Within r2SCAN meta-GGA, the 197Au Mössbauer spectrum of AgPtAuO4 (Imma) is found to have an electric quadrupole splitting at the gold nucleus of -1.96 mm/s, an electric field gradient V<sub>zz</sub> at Au of -16.1 ×10²¹ V/m² and a quadrupole asymmetry parameter for gold of 0.96. Within r2SCAN meta-GGA, the 197Au Mössbauer spectrum of monoclinic rubidium gold hydride RbAuH<sub>4</sub> (No. 15) is found to have an electric quadrupole splitting at the gold nucleus of 10.23 mm/s, an electric field gradient V<sub>zz</sub> at Au of 96.5 ×10²¹ V/m² and a quadrupole asymmetry parameter for gold of 0.01. Within r2SCAN meta-GGA, the 193Ir Mössbauer spectrum of hexagonal Mg<sub>3</sub>RuIr<sub>2</sub>Sn<sub>3</sub> intermetallic (No. 189) is found to have an electric quadrupole splitting at the iridium nucleus of 1.13 mm/s, an electric field gradient V<sub>zz</sub> at Ir of 7.33 ×10²¹ V/m² and a quadrupole asymmetry parameter for iridium of 0.00. The 197Au Mössbauer spectrum of orthorhombic HfZrAuZn intermetallic (No. 38) was studied in r2SCAN meta-GGA, where its electric quadrupole splitting at the gold nucleus equals 4.03 mm/s, its electric field gradient V<sub>zz</sub> at Au equals 38.0 ×10²¹ V/m² and its quadrupole asymmetry parameter for gold equals 0.06.